Simulation summary

With r2SCAN+rVV10, we obtain for a shorted Al0.86Sc0.14N thin-film capacitor (wurtzite structure, (0001) orientation) with WN(0001) electrodes terminated by tungsten (8 cation planes thick, ordered alloy with zigzag chains of the rarer cation, NiAs-type WN strained to fit the film, abrupt single-domain model, at the interface that the polarization points away from) (remark: not checked against measurements) an areal density of contacts between scandium in the film and tungsten in the electrode of 6.6 per nm², a shortest contact distance between film Sc and electrode W atoms of 2.90 Å and a mean contact distance between the film's scandium and the electrode's tungsten atoms of 3.16 Å.